Computed values

compound, symmetry, system, method, result
C6H8N2O2, No. 14, +2.4% biaxial strain in the (001) plane, r2SCAN+D3(BJ), calculated band gap 2.41 eV
SiH4, No. 217, -, DFT (LDA), G_VRH 3.49 GPa; Young's modulus (Voigt–Reuss–Hill average) 9.17 GPa; single-crystal elastic constant C11 8.64 GPa; single-crystal elastic constant C12 7.96 GPa; single-crystal elastic constant C44 10.07 GPa
Sn6Cu3Ni2Co, No. 156, on the lattice of CoAu2Cu3Sn6, DFT (r2SCAN), electronic DOS in a window of about ±0.4 eV centered on the Fermi energy 0.536 states/eV per atom
Zn5MgTe6, No. 156, -, DFT-PBEsol, cell volume per atom 28.7 Å^3/atom
Hg4Ba3Ge2, No. 12, -, DFT-PBEsol, E_f -0.56 eV atom⁻¹
Pb2BiNbO6, C2/m, -, hybrid DFT (HSE06), calculated min. direct gap 2.864 eV; median photon energy hν for optical transitions 6.824 eV
Y3AsOS2, No. 12, -, DFT (r2SCAN), average distance from the Y site to its first coordination shell 2.682 Å
V2Ti2C3, No. 160, at 3 GPa, WC, calculated band gap 0.00 eV